Simulation summary

a-SiO2 with a surface OH coverage of 4.1 per nm², reaction O-[C4H12NSi]* + HfCp2Me2 → O-Hf(C5H5)2Me* + [C4H12NSi]Me (HfCp2Me2 = bis(cyclopentadienyl)dimethylhafnium) at a full inhibitor layer of bis(dimethylamino)dimethylsilane (bound by SiMe2(NMe2)2 + H* → SiC4H12N* + C2H7N; 2.1 per nm²), 1.45 nm² supercell, gas pressure 10 Pa | transition-state theory on rev-vdW-DF2//r2SCAN+rVV10 (remark: not checked against measurements; a higher saddle may lie on the way; from a constrained structure, not a true saddle; one patch of a glass that a learned potential made; the slab has a lower form; with estimated vibrations) | log10 of the rate constant of the reaction from the adsorbed state in s⁻¹ (250 °C): -16.2
the aqueous cleavage of the Si-O bond of Si(OH)3-OSiH3 (a cluster model of SiO2) by NH2OH (by its O), 3 further explicit waters, etchant at 1 mol/L, associative path | PBE0-D3(BJ)/SMD//B3LYP-D4 (remark: this method missed its lab check; the change with temperature is unreliable) | log10 of the Eyring rate per bond in s⁻¹ (80 °C, 1 mol/L of etchant): -1.6
GaN:Ge (P6_3mc, N_Ge = 6.1×10²⁰ cm⁻³, substitutional on 1.39% of the Ga sublattice), regularly spaced neutral dopants, constrained to the pristine r2SCAN cell, no SO coupling | TASK on r2SCAN geometries (remark: not checked against measurements) | shift of the valence band edge on doping (aligned at the host's cores): -0.031 eV | spectral weight kept by the valence band edge: 99 % | share of the valence band edge on Ge: 0.1 % | shift of the conduction band edge on doping (aligned at the host's cores): -0.078 eV | spectral weight kept by the conduction band edge: 99 % | share of the conduction band edge on Ge: 1.3 %
the aqueous cleavage of the Si-C bond of SiF3-CH3 (a cluster model of a low-k organosilicate) by acid hydrolysis with H3O⁺, 2 further explicit waters, etchant at 1 mol/L, associative path | DLPNO-CCSD(T)/CBS//B3LYP-D4 plus ωB97M-V/SMD solvation (remark: this method missed its lab check; the change with temperature is unreliable; probably too high, as the hydronium must stay beside the bond) | log10 of the Eyring rate per bond in s⁻¹ (80 °C, 1 mol/L of etchant): -18.0 | log10 of the Eyring rate per bond in s⁻¹ (160 °C, 1 mol/L of etchant): -13.9
Si on C's site near the interface of SiO2 on the polar faces of 4H-SiC, 6.4 Å into the 4H-SiC from interface 1, the Si face, (0001), of 4H-SiC against SiO2, at a site bonded to 4 Si | HSE06 (remark: one site in one model; one charge is only metastable; this method missed its lab check) | transition level above valence band of 4H-SiC (+2/+1): -0.26 eV | transition level below conduction band of 4H-SiC (+2/+1): 3.39 eV | transition level above valence band of amorphous SiO2 (+2/+1): 1.82 eV | transition level below conduction band of amorphous SiO2 (+2/+1): 5.65 eV
NH3 on clean Cu(110), adsorbed as the whole molecule, 0.93 per square nanometre | r2SCAN+rVV10 | shortest bond from adsorbate N to surface Cu: 2.03 Å | largest change in N-H bond length on adsorption: 0.002 Å
SiH3 adsorbed on Ru(10-11), cell cross-section 0.93 nm^2 | rev-vdW-DF2 (remark: at best metastable in rev-vdW-DF2) | work function (4.3 per nm²): 4.45 eV | mean Bader charge per adsorbate (4.3 per nm²): 0.14 e | work function (5.4 per nm²): 4.52 eV | mean Bader charge per adsorbate (5.4 per nm²): 0.15 e | work function (6.5 per nm²): 4.94 eV | mean Bader charge per adsorbate (6.5 per nm²): 0.14 e
clean Mo(110) surface versus an a-SiO2 surface with 4.1 OH groups per nm², initial uptake of Mo(C6H6)2 after the inhibitor acetylacetone (enol) (100 Pa; a layer with a one-molecule gap in each cell wherever it stays), under 10 Pa of precursor | transition-state theory on rev-vdW-DF2//r2SCAN+rVV10 (no better than guessing on published processes) (remark: this method missed its lab check on sticking probabilities; first steps on ideal surfaces, not a film's selectivity; one patch of a glass that a learned potential made; the limits are for a further step that takes 1 s or no time; the slab has a lower form; this approach missed its lab check on selectivity; uptake on Mo(110) is rough; uptake on SiO2 may be too low) | lower limit of log10 of the uptake rate on Mo(110) over that on SiO2 (150 °C): -19.2 | lower limit of log10 of the uptake rate on Mo(110) over that on SiO2 (250 °C): -15.6 | lower limit of log10 of the uptake rate on Mo(110) over that on SiO2 (350 °C): -13.1 | upper limit of log10 of the uptake rate on Mo(110) over that on SiO2 (150 °C): -15.8 | upper limit of log10 of the uptake rate on Mo(110) over that on SiO2 (250 °C): -10.2 | upper limit of log10 of the uptake rate on Mo(110) over that on SiO2 (350 °C): -6.4